Computed values

Within optB86b-vdW, a bilayer of GaSe-type GaInS2 (S-Ga-In-S from the bottom) on GaSe-type GaInS2 (S-In-Ga-S from the bottom) in AbbA CbbC stacking (sites lettered from the bottom, anions in capitals) (remark: not checked against measurements) is found to have an energy relative to AbbA BaaB stacking of -4.51 meV per unit cell, an interlayer spacing between the facing atomic planes of 3.011 Å, an interlayer shear mode of rigid layers of 17.1 cm-1 and an interlayer breathing mode of rigid layers of 26.9 cm-1.
a GaSe-type In$_{2}$SSe homobilayer with S-terminated inner faces and Se-terminated outer faces in AbbA CbbC stacking, In pairs in the middle of each layer (sites lettered from the bottom, anions in capitals) was studied in HSE06-D3(BJ) on r²SCAN+rVV10 geometries (remark: not checked against measurements; sensitive to the layer spacing, which this method didn't relax), where its energy relative to AbbA BaaB stacking equals -1.38 meV per unit cell.